Calculated properties

[DFT (PBEsol)] Sc4TiAl3 (space group P4/mmm), Hf substituting for Sc, 1 in 16: DOS near EF (about ±0.4 eV) = 0.770 states/eV per atom, spin polarisation near the Fermi level = 4.73 %, total magnetic moment per cell = 11.5 Bohr magnetons, largest atomic spin magnetic moment = 1.647 Bohr magnetons
[r²SCAN+SOC] Th5Pb4 (space group P6_3/mcm, #193), Sn atom occupying a Pb lattice site (8-fold site), 1 in 16: DOS near EF (about ±0.4 eV) = 0.756 states/eV per atom